{"compound": "TiTaP", "space_group": "Pmmn, no. 59", "system": "in the unit cell of TiVP", "method": "HSE03", "calculated bandgap [eV]": 0.0}